DFT results

| Crystal | Symmetry | Theory | Lowest optical phonon frequency at Γ (imaginary shown as negative) [1/cm] |
|---|---|---|---|
| NaLaOSe | P4/nmm, No. 129 | SevenNet-l3i5 (machine-learned potential) | 52.77 |